Calculated properties

Compound, Symmetry, Functional, Result
Sc12Fe6Ga, Im-3, r²SCAN, "electrons per atom (filled shells, Sc 3d) 1.9; band centre from the Fermi level (filled shells, Sc 3d) -1.42 eV; electrons per atom (filled shells, Fe 3d) 6.9; band centre from the Fermi level (filled shells, Fe 3d) -2.30 eV; electrons per atom (filled shells, Ga 4s) 1.3; band centre from the Fermi level (filled shells, Ga 4s) -6.24 eV"
Ba2Pd3Sn, R-3m, r²SCAN, states at Fermi level with spin-orbit coupling 0.73 per eV per atom
InCr5Se8, C2/m, r²SCAN, gap slope with pressure -61.5 meV/GPa; theoretical gap slope with log volume 3.10 eV; theoretical least direct gap slope with log volume 0.98 eV; log moment slope with log volume 0.38; hydrostatic bulk modulus 50.5 GPa
YScRu, P-62m, r²SCAN, states at the Fermi level per eV per atom of its element (Y 4d) 0.17; states at the Fermi level per eV per atom of its element (Sc 3d) 0.26; states at the Fermi level per eV per atom of its element (Ru 4d) 0.12